DFT results

Ag on Al's site in α-Al2O3 (R-3c) (net spin 1 μB at charge +1 and 2 μB at charge 0) was studied in r²SCAN (remark: from an extrapolated curve; such barriers missed their lab check, and real ones can be far lower), where its classical h⁺ capture barrier (CCD curve crossing, q$_{initial}$ = 0) equals 0.00 eV.
Within RPBE ΔSCF on r2SCAN+rVV10 geometries, a surface W atom (bonded to 10 W, and to I of the adsorbate; level with the adsorbate-free surface's top heavy atom; one of 2 alike) beside intact adsorbed EtI on bare (110)-oriented tungsten surface (areal coverage of 0.88 per square nanometer) (remark: its lab check passed, but had no case like this; at best metastable, as a reacted form is lower) is found to have a binding energy of the W 4f7/2 photoemission line (zero at the Fermi level, calibrated using one measured line) of 31.20 eV and a ΔE$_B$(W 4f7/2) relative to the substrate line of -0.19 eV.
a free-standing (100) film of 6 cation layers cut from cubic (fluorite, Fm-3m) CeO2 (with 1 × (O replaced by 2 F) on each face per 29 Å² cell) was studied in r2SCAN+rVV10 (remark: not checked against measurements), where its mean bond length in cation plane 1 from each surface, averaged over both sides equals 2.276 angstrom, its mean bond length in cation plane 2 from each surface, averaged over both sides equals 2.345 angstrom and its mean bond length in cation plane 3 from each surface, averaged over both sides equals 2.349 angstrom.
Within r2SCAN on r2SCAN+rVV10 geometries, a surface O atom (bonded to H and Zr, and to Si of the adsorbate; 0.1 Å above the adsorbate-free surface's top heavy atom) beside intact adsorbed SiH2I2 on surface-hydroxylated m-ZrO$_2$($\bar{1}$11) (4.5 OH_br/nm²) (areal coverage of 0.75 per square nanometer) (remark: at best metastable, as a reacted form is lower; a bond of the surface opens) is found to have a Bader atomic charge q(O) in the electronic ground state of -1.45 e and a Bader charge on core-ionised O, counting the hole's positive charge of -0.91 e.
Within r2SCAN+rVV10 with HSE06 band edges, Al-site C (C$_{\mathrm{Al}}$) in cubic Al$_4$Sb$_3$As (P$\bar{4}$3m, no. 215) (ordered alloy) (remark: this method missed its lab check) is found to have a most positive stable charge state of 1 e and a minimum stable charge q$_{min}$ of -1 e.
Within r2SCAN ΔSCF on r2SCAN+rVV10 geometries, a surface Zn atom (bonded to 3 O, and to O of the adsorbate; 1.4 Å below the adsorbate-free surface's top heavy atom) beside the adsorbed product of the step O-InEt2* + H2O → O-InEt(OH)* + C2H6 (earlier: InEt3 binds at O-H and loses Et as C2H6) on hydroxylated wurtzite ZnO(0001) (5.6 bridging OH/nm²) (areal coverage of 0.92 per square nanometer) (remark: its lab check passed, but had no case like this; the slab has an unscreened polarization field; the product may have lower forms) is found to have a final-state relaxation term in BE(Zn 2p3/2) − BE(substrate Zn 2p3/2) of 0.15 eV.
Within DD-PBE0 on HSE06 geometries, the Al-N pair (Al$_{\mathrm{Sn}}$–N$_{\mathrm{O}}$) in rutile tin dioxide (P4$_2$/mnm, no. 136) (charge -1, spin 1/2, about C2v symmetry, nucleus: O with 3 Sn at 2.06 to 2.08 Å, 2.99 Å from the atom with the most spin, mean of 4 alike) is found to have a ¹⁷O hyperfine coupling (A$_{xx}$ + A$_{yy}$ + A$_{zz}$)/3 of -2.24 MHz, an anisotropic part b of the ¹⁷O hyperfine interaction (A∥ = a$_{iso}$ + 2b) of -1.96 MHz, an electric quadrupole interaction constant eQV_zz/h of O-17 of 6.50 MHz and an atomic spin population (Voronoi partitioning) of 0.010 electrons.
Within r2SCAN+rVV10, the etch step (*Ge)SiH2F → *GeH + SiHF(g) (SiHF leaving) on hydrogen-terminated germanium (111) with one Ge-H bond per top-layer atom (simulation cell of 1.25 nm²) (remark: the saddle covers only part of the step) is found to have a zero-point energy correction to the activation energy of -0.08 eV.